Computed values

Task: estimate the r²SCAN+D3(BJ) result for Te-I (+2% (0001) biaxial strain).
Answer: frequency of the lowest Γ-point optical mode (negative values denote imaginary frequencies) 86.31 cm⁻¹

Q: What does PBE give for AlTi [P-6m2] (+2% (0001) biaxial strain)?
A: The frequency of the lowest Γ-point optical mode (negative values denote imaginary frequencies) is 181.8 cm⁻¹.

Q: What does PBE give for trigonal NbLiO3 (at 6 gigapascals)?
A: The frequency of the lowest Γ-point optical mode (negative values denote imaginary frequencies) is 156.7 cm⁻¹.

Task: estimate the MACE-MPA-0 (machine-learned potential) result for Al2Ta3Zr3C4 [P3m1].
Answer: frequency of the lowest Γ-point optical mode (negative values denote imaginary frequencies) 44.61 cm⁻¹

Q: What does PBEsol give for Al2Ga2InSb5 [Imm2]?
A: The frequency of the lowest Γ-point optical mode (negative values denote imaginary frequencies) is 37.99 cm⁻¹.

Q: What does SevenNet-l3i5 (machine-learned potential) give for VGeSi [Fdd2]?
A: The frequency of the lowest Γ-point optical mode (negative values denote imaginary frequencies) is 129.4 cm⁻¹.

Task: estimate the PET-MAD-S 1.6 (machine-learned potential) result for Al6NbTi [P4/mmm].
Answer: frequency of the lowest Γ-point optical mode (negative values denote imaginary frequencies) 154.9 cm⁻¹

Q: What does MACE-MPA-0 (machine-learned potential) give for Zn5MnO6 [Cm] (remark: not the ground state)?
A: The frequency of the lowest Γ-point optical mode (negative values denote imaginary frequencies) is 85.58 cm⁻¹.

Q: What does PW91 give for CuSbF4 [Cmmm]?
A: The frequency of the lowest Γ-point optical mode (negative values denote imaginary frequencies) is -63.81 cm⁻¹.

Task: estimate the rigid-ion Morse (force field) result for rutile SnO2 [P42/mnm] (-1.5% uniaxial strain along [001]).
Answer: frequency of the lowest Γ-point optical mode (negative values denote imaginary frequencies) 170.3 cm⁻¹

Q: What does r²SCAN give for B1 LiCl (-1% (001) biaxial strain) (remark: doubtful)?
A: The frequency of the lowest Γ-point optical mode (negative values denote imaginary frequencies) is 174.6 cm⁻¹.

Q: What does PBE give for TaZrC [P3m1]?
A: The frequency of the lowest Γ-point optical mode (negative values denote imaginary frequencies) is 129.8 cm⁻¹.